{"compound": "AlW", "space_group": "#129", "system": "(001) face, 11.6 Å thick film", "method": "rev-vdW-DF2", "calculated band gap [eV]": 0.00}
{"compound": "NbReS4", "space_group": "P-1", "system": "V substituting for Nb, 1 in 6", "method": "r2SCAN+D3(BJ)", "remark": "doubtful: the cells may differ in a second way, such as a distortion that only some of them made, so their differences needn't come from the stated change", "lattice constant a [Å]": 6.365, "lattice constant b [Å]": 6.582, "lattice constant c [Å]": 6.561, "change in volume per atom [%]": -0.902}